Computed values

| Formula | Symmetry | Case | Functional | Remark | Formation enthalpy [eV] |
|---|---|---|---|---|---|
| triclinic Ba5Bi2P | No. 2 | neutral antisite bismuth on the phosphorus sublattice, 32-atom cell, μi = μi(pure element) | MS-PBEl | doubtful: it includes the strain energy of another functional's geometry | 0.78 |
| In3BiTe4 | I4/mmm | neutral In-on-Te antisite (next to 2 Bi and 4 In), 32-atom cell, from the pure elements | MACE-MPA-0 (machine-learned potential) | - | 0.67 |